According to evGW@r2SCAN, AgAu3Ga4O8 (R-3m) has a calculated band gap of 1.52 eV. At the GGA-PBEsol level, Mg2GaAl3O8 (R3m) (+2.4% biaxial strain in the (10-10) plane) shows a mean electron effective mass of 0.33 electron masses. At the HISS+SOC level, Y4Pt3Ga (Pmm2) (+1% biaxial strain in the (001) plane) shows a density of states within about 0.2 eV of the Fermi level of 0.522 states/eV per atom, an energy relative to the unstrained cell of 1.901 meV/atom and a mean in-plane stress, positive in tension of 1.168 GPa. According to LDA, Ca3PdGa3Ge2 (P-62m) (remark: doubtful: it includes the strain energy of another functional's geometry) has a formation energy of -0.69 eV per atom. According to PET-OMat-S (machine-learned potential), BeHg3S4 (I-42m) has a bulk modulus of 58 GPa. According to TM, Ti4VC2N3 (R3m) has a density of states within about 0.2 eV of the Fermi level of 0.344 states/eV per atom. At the r²SCAN level, WGe2 (I4/mmm) (+3.6% biaxial strain in the (001) plane) shows a volume of 15.9 Å³ per atom. At the HSE level, ordered Sn0.5Ge0.5Sc2Te4 (R3m) shows a volume of 33.2 Å³ per atom. At the r2SCAN+rVV10 level, V2Ta4C3N3 (P3m1) shows a density of states within about 0.4 eV of the Fermi level of 0.560 states/eV per atom. At the PET-OMat-S (machine-learned potential) level, PbMgSn3Se2Te3 (Amm2) (+0.5% biaxial strain in the (001) plane) shows an energy relative to the unstrained cell of 0.481 meV/atom and a mean in-plane stress, positive in tension of 0.496 GPa. According to PET-MAD-S 1.6 (machine-learned potential), Cd3Be5Te8 (R3m) has a shear modulus (Hill average) of 23.72 GPa, a Young's modulus (Hill average) of 60.79 GPa, an elastic constant C11 of 77.27 GPa, an elastic constant C12 of 26.51 GPa, an elastic constant C13 of 26.65 GPa and an elastic constant C33 of 107.3 GPa. According to r²SCAN, Fe9Al8In4 (P1) (+2.25% biaxial strain in the (100) plane, other dimensions held) has a net magnetic moment of 0.95 μB per atom. At the GGA-PBEsol level, Mn2Fe4SiGe (P4/mmm) shows a density of 8.352 g/cm³, a mean distance to the nearest neighbour of 2.399 Å, a lattice constant a of 3.929 Å, a lattice constant c of 5.590 Å and a mean distance from the Fe site to its 14 nearest neighbours of 2.571 Å. According to PET-OMAD-S+D3(BJ) (machine-learned potential), TlGeS3 (P-31m) (remark: without LO-TO splitting) has a highest zone-center phonon frequency of 379 cm⁻¹. According to GAM, Ba4SnBr10 (I4/m) has a mean electron effective mass of 1.54 electron masses. At the r²SCAN level, AuRh7 (Fm-3m) shows a density of states within about 0.2 eV of the Fermi level of 1.594 states/eV per atom, a shear modulus (Hill average) of 125.6 GPa, a Young's modulus (Hill average) of 324.8 GPa, an elastic constant C11 of 386.3 GPa, an elastic constant C44 of 152.8 GPa and a transverse speed of sound in a polycrystal of 3.057 km/s.